DFT results

When a Zn atom (bonded to 4 O; 3.46 Å from the defect) at an O vacancy holding two H (charge 0; as two H on metals; the missing O was bonded to 4 In; nearest metals In at 2.1 Å, In at 2.3 Å, In at 2.4 Å, In at 2.8 Å and Zn at 3.7 Å) in a-In-Zn-O (cation ratio In:Zn = 2:1) is calculated with LAK on r2SCAN geometries (remark: such values missed their lab check; a learned potential made the glass), the electric quadrupole interaction constant C_Q(⁶⁷Zn) is 19.7 MHz.
We ran DFT (r2SCAN) on a Zn atom (bonded to 3 O and 1 H; to 4 O without the defect; 1.81 Å from the defect) at an O vacancy holding one H (charge +1; as H on metal; the missing O was bonded to 1 In and 2 Zn; nearest metals Zn at 1.9 Å, Zn at 1.9 Å, In at 2.8 Å, Ga at 3.2 Å and Ga at 3.4 Å) in In-Ga-Zn oxide (amorphous, 1:1:2 metal atomic ratio) (remark: such values missed their lab check; a learned potential made the glass) and found that its electric quadrupole interaction constant C_Q(⁶⁷Zn) is 21.9 MHz and its electric field gradient asymmetry parameter is 0.27.
We ran r2SCAN with semicore states on a Zn atom (bonded to 3 O at 1.82 to 2.06 Å) in In-Ga-Zn oxide (amorphous, 5:1:6 metal atomic ratio) (pristine structure from quench run 5) (remark: such values missed their lab check; a learned potential made the glass; the sign means little, as η is near 1) and found that its electric quadrupole interaction constant C_Q(⁶⁷Zn) is 54.0 MHz.
When a Zn atom (bonded to 4 O; 3.68 Å from the defect) at interstitial H (charge +1; as a hydroxyl; nearest metals Zn at 2.3 Å, Ga at 2.4 Å, Zn at 2.5 Å, Ga at 2.7 Å and Ga at 3.2 Å) in amorphous Ga-Zn oxide (Ga:Zn = 2:1) is calculated with LAK on r2SCAN geometries (remark: such values missed their lab check; a learned potential made the glass; includes a lasting rearrangement of the glass), the electric quadrupole interaction constant C_Q(⁶⁷Zn) is 18.9 MHz.